Simulation summary

cubic yttria, Mn hopping between interstitial positions, path: the lowest for long-range travel, charge +2 by hybrid DFT (HSE06) (remark: a rival form or path lies close; the supercell may bias an open shell's anisotropy; not checked against measurements) -> rate of change of the diffusion barrier with equibiaxial tensile strain in the (001) plane, lowest value over orientations -29 meV/%, strain derivative of the migration barrier for biaxial strain in the (001) plane (tensile positive), maximum over orientations 37 meV/%, (∂Em/∂ε)_min over orientations, uniaxial stress along [110], tension positive -59 meV/%, upper limit over orientations of the slope of hopping barrier versus tensile strain, uniaxial loading along [110] 69 meV/%
cubic calcium fluoride, Ta hopping between interstitial positions, path: the lowest for long-range travel, charge +2 by DFT (PBEsol) (remark: the supercell may bias an open shell's anisotropy; not checked against measurements) -> rate of change of the diffusion barrier with equibiaxial tensile strain in the (001) plane, lowest value over orientations -141 meV/%, strain derivative of the migration barrier for biaxial strain in the (001) plane (tensile positive), maximum over orientations -43 meV/%, (∂Em/∂ε)_min over orientations, uniaxial stress along [110], tension positive -70 meV/%, upper limit over orientations of the slope of hopping barrier versus tensile strain, uniaxial loading along [110] 31 meV/%
zircon (ZrSiO4), Ta hopping between interstitial positions, path: the lowest for long-range travel along one line, charge +2 by DFT (r2SCAN) (remark: the supercell may bias an open shell's anisotropy; not checked against measurements) -> strain derivative of the migration barrier for biaxial strain in the (001) plane (tensile positive) -111 meV/%, (∂Em/∂ε)_min over orientations, uniaxial stress along [100], tension positive -58 meV/%, upper limit over orientations of the slope of hopping barrier versus tensile strain, uniaxial loading along [100] -49 meV/%
m-zirconium dioxide, Fe hopping between interstitial positions, path: the lowest for long-range travel along one line, charge +3 by DFT (PBEsol) (remark: a change of spin could lower the barrier; a rival form or path lies close; the supercell may bias an open shell's anisotropy; not checked against measurements) -> strain derivative of the migration barrier for biaxial strain in the (001) plane (tensile positive) 37 meV/%, strain derivative of the migration barrier for uniaxial stress along [100] (tensile strain positive) 35 meV/%
hafnium silicate (I41/amd), Ru hopping between interstitial positions, path: the lowest for long-range travel along one line, charge +1 by DFT (PBEsol) (remark: a change of spin could lower the barrier; the supercell may bias an open shell's anisotropy; not checked against measurements) -> strain derivative of the migration barrier for biaxial strain in the (001) plane (tensile positive) -68 meV/%, strain derivative of the migration barrier for uniaxial stress along [100] (tensile strain positive) -32 meV/%